Calculated properties

Task: estimate the DFT-PBEsol result for non-polar orthorhombic (Pbcn) HfO2 with Zr on 50% of the cation sites, with the dopants filling adjacent cation planes in turn, normal to the polar phase's a axis (variable-cell relaxation to zero stress, Hf₁₆Zr₁₆O₆₄ supercell).
Answer: shortest edge of the pseudocubic cell 4.944 Å, middle edge of the pseudocubic cell 5.199 Å and longest edge of the pseudocubic cell 5.699 Å

Q: What does DFT (LDA) give for tetragonal (P42/nmc) ZrO2 with In on 3.12% of the cation sites and Ta on 3.12% of the cation sites (stress-free, one quasi-random Zr30InTaO64 cell) (remark: not checked against measurements)?
A: The shortest edge of the pseudocubic cell is 5.031 Å, the middle edge of the pseudocubic cell is 5.032 Å and the longest edge of the pseudocubic cell is 5.120 Å.

Task: estimate the r²SCAN+rVV10 result for t-phase HfO₂ (space group P42/nmc) (-1% biaxial strain relative to the polar phase's (011) plane, lowest-energy orientation for this phase) (remark: not checked against measurements; the tetragonal cell is distorted, and is tetragonal only on average).
Answer: shortest edge of the pseudocubic cell 5.094 Å, middle edge of the pseudocubic cell 5.094 Å and longest edge of the pseudocubic cell 5.179 Å

Task: estimate the DFT-PBEsol result for t-ZrO₂:Cr (P42/nmc) with 6.25% Cr on the cation sublattice and 1.56% charge-compensating V_O on the O sublattice (zero pressure, one Zr₃₀Cr₂O₆₃ SQS) (remark: not checked against measurements).
Answer: shortest edge of the pseudocubic cell 5.066 Å, middle edge of the pseudocubic cell 5.069 Å and longest edge of the pseudocubic cell 5.174 Å

Task: estimate the DFT-PBEsol result for O-deficient, Ba-doped monoclinic ZrO₂ (P21/c), 6.25% of cation sites holding Ba and 3.12% of O sites empty for charge neutrality (on a (001) polar-phase template at +2% epitaxial strain, in its own energetically favored orientation, one Zr₃₀Ba₂O₆₂ quasirandom configuration) (remark: not checked against measurements).
Answer: shortest edge of the pseudocubic cell 5.150 Å, middle edge of the pseudocubic cell 5.167 Å and longest edge of the pseudocubic cell 5.405 Å

Task: estimate the DFT (r2SCAN) result for Hf₀.₅Zr₀.₅O₂ in the antipolar Pbca structure, dual-substituted on the cation sublattice with 12.5% Ga and 12.5% Nb (zero pressure, one Hf₁₂Zr₁₂Ga₄Nb₄O₆₄ SQS) (remark: not checked against measurements).
Answer: shortest edge of the pseudocubic cell 4.974 Å, middle edge of the pseudocubic cell 5.045 Å and longest edge of the pseudocubic cell 5.197 Å

Q: What does DFT (LDA) give for monoclinic (P21/c) ZrO2 with Ga on 12.5% of the cation sites and compensating vacancies on 3.12% of the O sites (clamped to the polar phase's (001) plane at 0% biaxial strain, in its own lowest orientation, one quasi-random Zr28Ga4O62 cell) (remark: not checked against measurements)?
A: The shortest edge of the pseudocubic cell is 5.002 Å, the middle edge of the pseudocubic cell is 5.185 Å and the longest edge of the pseudocubic cell is 5.191 Å.

Q: What does r²SCAN+rVV10 give for t-HfO₂:B (P42/nmc) with 12.5% B on the cation sublattice and 3.12% charge-compensating V_O on the O sublattice (zero pressure, one Hf₂₈B₄O₆₂ SQS) (remark: not checked against measurements; the tetragonal cell is distorted, and is tetragonal only on average)?
A: The shortest edge of the pseudocubic cell is 4.945 Å, the middle edge of the pseudocubic cell is 4.982 Å and the longest edge of the pseudocubic cell is 5.235 Å.

Q: What does r²SCAN+rVV10 give for monoclinic (P21/c) Hf0.5Zr0.5O2 with Y on 6.25% of the cation sites and compensating vacancies on 1.56% of the O sites (clamped to the polar phase's (111) plane at +1% biaxial strain, in its own lowest orientation, one quasi-random Hf15Zr15Y2O63 cell) (remark: not checked against measurements; the monoclinic phase is strongly distorted)?
A: The shortest edge of the pseudocubic cell is 5.109 Å, the middle edge of the pseudocubic cell is 5.198 Å and the longest edge of the pseudocubic cell is 5.401 Å.

Q: What does DFT (r2SCAN) give for t-ZrO₂:Lu (P42/nmc) with 18.8% Lu on the cation sublattice and 4.69% charge-compensating V_O on the O sublattice (zero pressure, one Zr₂₆Lu₆O₆₁ SQS) (remark: not checked against measurements; the tetragonal cell has distorted in this method; nearer to cubic than to tetragonal)?
A: The shortest edge of the pseudocubic cell is 5.125 Å, the middle edge of the pseudocubic cell is 5.151 Å and the longest edge of the pseudocubic cell is 5.154 Å.

Q: What does DFT (LDA) give for monoclinic (P21/c) ZrO2 with Tm on 18.8% of the cation sites and compensating vacancies on 4.69% of the O sites (stress-free, one quasi-random Zr26Tm6O61 cell) (remark: not checked against measurements; the monoclinic phase is strongly distorted)?
A: The shortest edge of the pseudocubic cell is 5.145 Å, the middle edge of the pseudocubic cell is 5.147 Å and the longest edge of the pseudocubic cell is 5.270 Å.

Task: estimate the DFT (LDA) result for antipolar orthorhombic ZrO₂ (Pbca) with 12.5 cat.% Al, 6.25 cat.% Ti and charge-compensating oxygen vacancies (3.12% of O sites) (zero pressure, one Zr₂₆Al₄Ti₂O₆₂ SQS) (remark: not checked against measurements).
Answer: shortest edge of the pseudocubic cell 4.949 Å, middle edge of the pseudocubic cell 4.995 Å and longest edge of the pseudocubic cell 5.125 Å